- the reaction Ni(CH3N(CH3)CH2CHN(CH3)CH3)* → Ni* + CH3N(CH3)CH2CHN(CH3)CH3* on Al-terminated NiAl(100): r2SCAN+rVV10//rev-vdW-DF2 (remark: the same calculation in rev-vdW-DF2 missed its lab check) activation energy from the adsorbed reactant 1.37 eV
- splitting of chemisorbed HCl into chlorine and hydrogen adatoms on Mo(321) pre-covered by chlorine at 7.2 atoms/nm², slab cell with a surface area of 1.11 nm²: optB88-vdW//rev-vdW-DF2 (remark: the same calculation in rev-vdW-DF2 missed its lab check on clean surfaces' barriers; the saddle has no imaginary mode on a rigid slab; the saddle is mainly another motion than the bond's breaking) activation energy from the adsorbed reactant 0.02 eV, reverse barrier height, E$_{b}$,rev, from products at infinite separation on the surface 1.95 eV
- reaction CH3OH* → CH3* + OH* on Ru(0001) precovered with 1.3 cod per nm², 1.59 nm² cell, cod: 1,5-cyclooctadiene: optB88-vdW//rev-vdW-DF2 (remark: the same calculation in rev-vdW-DF2 missed its lab check on clean surfaces' barriers) activation energy from the adsorbed reactant 1.57 eV, reverse barrier height, E$_{b}$,rev, from products at infinite separation on the surface 2.12 eV, transition-state energy relative to the gas-phase reactant 0.92 eV
- reaction Ni(CH2CHCH2)(Cp)* → Ni(CH2CHCH)(Cp)* + H* on Ni-terminated δ-Ni2Si(100) (axes b < a < c) precovered with 2.9 N(CH3)2 per nm², slab cell with a surface area of 1.05 nm²: r2SCAN+rVV10//rev-vdW-DF2 (remark: the same calculation in rev-vdW-DF2 missed its lab check on clean surfaces' barriers; the layer rearranges into a higher form than its reference, and a lower one may exist; an adsorbate's ring lies on the surface, and has nearly left its metal; the surface itself rearranges) activation energy from the adsorbed reactant 0.74 eV